Na₂PtH₂ (I4/mmm) | DFT (PBEsol) | net spin moment: 0.0 μB per atom
La₃Sb (Pm-3m) | r²SCAN+rVV10 | net spin moment: 0.0 μB per atom
CeTiO₄ (I4₁/amd) | r²SCAN+rVV10 | net spin moment: 0.0 μB per atom
Ni4Ge3P9 (R3) | r2SCAN meta-GGA | net spin moment: 0.0 μB per atom
Sr3Sn2O3Te3 (R3m) | r2SCAN meta-GGA | net spin moment: 0.0 μB per atom
HfSe2 (P-3m1) | HSE06+D3 | net spin moment: 0.0 μB per atom
CaHgO₂ (R-3m) | r²SCAN+rVV10 | net spin moment: 0.0 μB per atom
RhGa₃ (Cmcm) | r²SCAN+D4 | net spin moment: 0.0 μB per atom
LaAlH₆ (R-3m) | r²SCAN+rVV10 | net spin moment: 0.0 μB per atom
V14OsSb (Pm-3m) | r2SCAN meta-GGA | net spin moment: 0.0 μB per atom
YGaC (Cmcm) | r2SCAN meta-GGA | net spin moment: 0.0 μB per atom
Ag3IBr3Cl (Aem2) | r²SCAN+rVV10 | net spin moment: 0.0 μB per atom
Hf₂CoCuSn₂ (I-42d) | r2SCAN meta-GGA | net spin moment: 0.0 μB per atom
(NO₂F)(ClF₅) (Cm) | r²SCAN+rVV10 | net spin moment: 0.0 μB per atom
defect stannite HgIn₂Te₄ | r²SCAN+rVV10 | net spin moment: 0.0 μB per atom
CaTlP (P6₃/mmc) | r²SCAN+rVV10 | net spin moment: 0.0 μB per atom